Calculated properties

r2SCAN+rVV10//rev-vdW-DF2 predicts that the reaction AlH2(Me-amd)* → AlH(Me-amd)* + H* on Rh(111) (Me-amd: N,N'-dimethylacetamidinate) (remark: the same calculation in rev-vdW-DF2 missed its lab check; a bond is so stretched that an adsorbate may be little more than its pieces; the path may not begin at the reactant's pose; no saddle was found on the path; the slab's lower magnetic state isn't used) has an activation energy along the proposed path, from the adsorbed reactant of 0.00 eV.

r2SCAN+rVV10//rev-vdW-DF2 gives the elementary step MoO<sub>2</sub>Cl<sub>2</sub>* → MoO<sub>2</sub>Cl* + Cl* on Si-terminated MoSi<sub>2</sub>(112) (tetragonal phase) at an initial Cl* coverage of 8.1 nm⁻² (in-plane cell area 1.24 nm²) (remark: the same calculation in rev-vdW-DF2 missed its lab check on clean surfaces' barriers; the surface itself rearranges; the layer rearranges into a higher form than its reference, and a lower one may exist; it may split as it lands; the layer has a lower arrangement that the search missed; may include a further rebuilding of the surface; no saddle was found on the path) an activation energy along the proposed path, from the adsorbed reactant of 0.60 eV.

optB88-vdW//rev-vdW-DF2 predicts that the transfer of one N(CH<sub>3</sub>)<sub>2</sub> group from adsorbed Mo(N(CH<sub>3</sub>)<sub>2</sub>)4 to the Si-terminated Mo<sub>3</sub>Si(110) surface to leave adsorbed Mo(N(CH<sub>3</sub>)<sub>2</sub>)3 (remark: the same calculation in rev-vdW-DF2 missed its lab check; an adsorbed state has a lower form, perhaps behind a barrier; no saddle was found on the path) has an activation energy along the proposed path, from the adsorbed reactant of 0.24 eV.

r2SCAN+rVV10//rev-vdW-DF2 gives MoBr* + * → Mo* + Br* on Mo(321), with * a surface site (remark: the same calculation in rev-vdW-DF2 missed its lab check; no saddle, as the path falls straight to the products) an activation energy along the proposed path, from the adsorbed reactant of 0.10 eV.

optB88-vdW//rev-vdW-DF2 predicts that the reaction TaCp(CO)* → Ta(CO)* + (Cp)* on N-terminated ε-TaN(10-11) (remark: the same calculation in rev-vdW-DF2 missed its lab check; no saddle, and the path may rise further) has an activation energy along the proposed path, from the adsorbed reactant of 1.52 eV.

RPBE//rev-vdW-DF2 gives SiBrCl* decomposition to SiCl* + Br* on the Si termination of C49-TiSi<sub>2</sub>(021) in the a < c < b cell setting (remark: the surface itself rearranges; no saddle, as the path falls straight to the products) an activation energy along the proposed path, from the adsorbed reactant of 0.34 eV.

optB88-vdW//rev-vdW-DF2 gives the reaction Mo((CH3)3CNH)N* → MoN* + (CH3)3CNH* on Mo/N-terminated β-Mo2N(001) (remark: the same calculation in rev-vdW-DF2 missed its lab check; no saddle, as the path falls straight to the products) an activation energy along the proposed path, from the adsorbed reactant of 0.91 eV.

RPBE//rev-vdW-DF2 gives the reaction O2* → 2 O* on Al-terminated RuAl(100) precovered with 16.7 O per nm² (in-plane cell area 1.07 nm²) (remark: the surface itself rearranges; the layer rearranges into a lower form than its reference; it may split as it lands; the layer has a lower arrangement that the search missed; the barrier may be too high, as the path starts above the reactants' lowest state; counts from the reactant's rearranged layer; the top may be too high, as its layer is in a higher form than the reactant's; no saddle was found on the path) an activation energy along the proposed path, from the adsorbed reactant of 0.23 eV.

optB88-vdW//rev-vdW-DF2 predicts that the surface reaction SiH<sub>3</sub>F* → SiH<sub>2</sub>F* + H* on the Si-terminated MnP-type RhSi(011) surface (axes b < a < c) (remark: the same calculation in rev-vdW-DF2 missed its lab check; no saddle was found on the path) has an activation energy along the proposed path, from the adsorbed reactant of 0.21 eV and a highest energy on the proposed pathway, relative to the vapor-phase reactant of -0.37 eV.

r2SCAN+rVV10//rev-vdW-DF2 gives the surface step Ir(C<sub>2</sub>H<sub>4</sub>)(ads) → Ir(ads) + C<sub>2</sub>H<sub>4</sub>(ads) on IrAl(110) with mixed Al/Ir termination (remark: the same calculation in rev-vdW-DF2 missed its lab check; no saddle was found on the path) an activation energy along the proposed path, from the adsorbed reactant of 1.14 eV.

optB88-vdW//rev-vdW-DF2 gives the reaction HI* → H* + I* on Ni/Si-terminated NiSi(010) (axes b < a < c) (remark: the same calculation in rev-vdW-DF2 missed its lab check; no saddle was found on the path) an activation energy along the proposed path, from the adsorbed reactant of 0.04 eV and a highest energy on the proposed pathway, relative to the vapor-phase reactant of -0.40 eV.

RPBE//rev-vdW-DF2 predicts that the reaction AlH3(N(CH3)3)* → AlH3* + N(CH3)3* on Al-terminated θ-CuAl2(001) precovered with 2.2 dmap per nm² (1.83 nm² cell, dmap: 1-dimethylamino-2-propoxide) (remark: the surface itself rearranges; no saddle, and the path may rise further; the reactant is unbound in this method, so this means little; the top lies below the separated reactants or products) has an activation energy along the proposed path, from the adsorbed reactant of -0.33 eV.

r2SCAN+rVV10//rev-vdW-DF2 predicts that the reaction Al(C2H5)3* → Al(C2H5)2* + C2H5* on Al/Ni-terminated NiAl(110) precovered with 12.8 Al per nm² (0.94 nm² cell) (remark: the same calculation in rev-vdW-DF2 missed its lab check on clean surfaces' barriers; an adsorbed state may be short-lived; no saddle, as the path falls straight to the products) has an activation energy along the proposed path, from the adsorbed reactant of 0.02 eV.

rev-vdW-DF2 predicts that HCO* → CO* + H* on Ru(0001) (remark: this method missed its lab check; no saddle, as the path falls straight to the products) has an activation energy along the proposed path, from the adsorbed reactant of 0.03 eV.

RPBE//rev-vdW-DF2 predicts that the reaction Ti(CH3CH(CH3)O)4(NH3)* → Ti(CH3CH(CH3)O)4* + NH3* on N/Ti-terminated TiN(100) (remark: no saddle was found on the path; the top lies below the separated reactants or products) has an activation energy along the proposed path, from the adsorbed reactant of -0.10 eV.

optB88-vdW//rev-vdW-DF2 gives SiI<sub>2</sub>* → SiI* + I* on Cu(111) (remark: the same calculation in rev-vdW-DF2 missed its lab check; no saddle was found on the path) an activation energy along the proposed path, from the adsorbed reactant of 0.00 eV and a highest energy on the proposed pathway, relative to the vapor-phase reactant of -2.24 eV.